rhombohedral NiRhTa3V3 (#146) by WC → DOS within ~0.4 eV of EF 1.023 states/eV per atom
V5W4 (P-3m1), Nb substituting for W (next to 8 V), 1 in 16 by PET-OMAD-S (machine-learned potential) → substitution energy E_sub 0.33 eV
orthorhombic NbTe5 (#63) by r2SCAN+D3(BJ) → computed bandgap energy 0.00 eV
YSc4AlN6 (Cm), C substituting for N (next to 1 Al, 3 Sc and 2 Y), 1 in 12 by WC (remark: doubtful: it includes the strain energy of another functional's geometry) → substitution energy E_sub 4.53 eV